Computed values

We ran r²SCAN+rVV10 on r²SCAN geometries on one impact of a neutral 25 eV Ar atom on p(2×2)-reconstructed clean Si(100) with buckled dimers (incident at 30° from the normal, on a line that passes 0.69 Å from Si at the top and 1.27 Å from Si 1.4 Å below the top, slab at 0 K) (remark: not checked against measurements; not converged with the k-mesh; one trajectory, not a mean) and found that its net energy change of the relaxed slab plus any departed species at rest, relative to the pristine slab and the free projectile is 3.01 eV.